compound	system	method	F-H distance (breaking bond) [Å]	Mayer bond index of the breaking F···H bond	length of the developing rhodium–fluorine bond [Å]	MBO of the forming Rh–F bond	length of the developing rhodium–hydrogen bond [Å]	MBO of the forming Rh–H bond
TS of the oxidative addition Rh(CH2CHCH2)(CO)(g) + HF(g) → RhH(CH2CHCH2)F(CO)(g)	on the S = 0 spin surface	ωB97X-D3(BJ)	1.44	0.28	2.08	0.40	1.54	0.70